{"compound": "tetragonal BaPbZn2F8", "space_group": "#82", "method": "DFT-r2SCAN", "volume [Å³/atom]": 15.8}